Simulation summary

beryllium monoxide in P4_2/mnm; DD-RSH-CAM; calculated widest DOS gap near the Fermi level EF 11.41 eV; calculated occupied-unoccupied gap 11.41 eV [experiment: BeO (adamantine): band gap = 10.5 eV (300 K)]
Cu2HgSiS3Te in Cm, gallium on the silicon site, 1 in 4; DFT (LDA); calculated widest DOS gap near the Fermi level EF 0.249 eV; calculated occupied-unoccupied gap 0.000 eV